Simulation summary

We ran DFT-r2SCAN on Pt$_{4}$GaSn in P4/mmm, No. 123 and found that its N(E$_{F}$) with SOC is 0.32 per eV per atom.
When NbNi$_{2}$Ir in Cmcm, No. 63 is calculated with DFT-r2SCAN, the N(E$_{F}$) with SOC is 0.39 per eV per atom and the cohesive energy per atom with spin-orbit coupling (SOC) is 5.90 eV/atom.
We ran DFT-r2SCAN on Ti$_{2}$RhAu in I4/mmm, No. 139 and found that its N(E$_{F}$) with SOC is 0.74 per eV per atom.
We ran DFT-r2SCAN on Pd$_{8}$Bi in I4/mmm, No. 139 and found that its N(E$_{F}$) with SOC is 1.00 per eV per atom.
We ran DFT-r2SCAN on Ni5Sn3 in C2/c and found that its N(E$_{F}$) with SOC is 0.61 per eV per atom.
We ran DFT-r2SCAN on CuAg$_{6}$Au$_{12}$ in R-3, No. 148 and found that its N(E$_{F}$) with SOC is 0.28 per eV per atom.
When Ti$_{3}$Co$_{2}$Pt in P4/mmm, No. 123 is calculated with DFT-r2SCAN, the N(E$_{F}$) with SOC is 0.88 per eV per atom and the cohesive energy per atom with spin-orbit coupling (SOC) is 5.28 eV/atom.
When LaMg2InSn in I4mm is calculated with DFT-r2SCAN, the N(E$_{F}$) with SOC is 0.61 per eV per atom.